A Sb_{S} center (site 1 of 3) in zinc sulfide (ZnS) (space group R3m) (on 1 of 12 sublattice sites) was studied in revPBE (remark: doubtful: the moment doesn't fit the electron count, so bands are partly filled on this k-mesh), where its net μ_spin per cell equals 0.556 μB and its maximum site-projected spin moment equals 0.097 μB.